compound; space group; system; functional; remark; result
LaGa₃; P6₃/mmc, #194; Si substituting for Ga, 1 of 18 replaced; DFT (PBEsol); -; near-Fermi-level density of states (DOS, window half-width ≈ 0.4 eV) 0.304 states/eV per atom
ordered Sn₀.₇₅Ge₀.₂₅S₀.₇₅Se₁.₂₅; P3m1, #156; neutral Se vacancy (site 2 of 5), pure-element reservoirs, 48-atom supercell; DFT (LDA); doubtful: it includes the strain energy of another functional's geometry; formation energy E_f 1.30 eV
Ta₃W₂; I4/mmm, #139; -; hybrid DFT (HSE06); -; near-Fermi-level density of states (DOS, window half-width ≈ 0.4 eV) 0.771 states/eV per atom
Hg₂ZnS₃ (010) surface; Cmc2₁, #36; film thickness 7.0 Å; HSEsol; -; theoretical bandgap energy 1.97 eV
BaMn₂Ge₂ (100) surface; I4/mmm, #139; film thickness 4.0 Å; hybrid DFT (HSE06); -; work function φ 2.97 eV
ordered Sn₀.₅Ge₀.₁₂₅Si₀.₃₇₅; Amm2, #38; P substituting for Ge, 1 of 4 replaced; r2SCAN+rVV10; -; substitution energy E_sub 0.27 eV
Mn₃Fe₈Si₅; Pm-3m, #221; -; optB86b-vdW; -; "near-Fermi-level density of states (DOS, window half-width ≈ 0.4 eV) 0.675 states/eV per atom; DOS spin polarization near EF 80.33 %; maximum local spin moment 2.468 μB"
CsKNH5; Cm; -; DFT (PBEsol); -; "average high-frequency dielectric constant 2.864; orientationally averaged refractive index in the long-wavelength limit 1.692"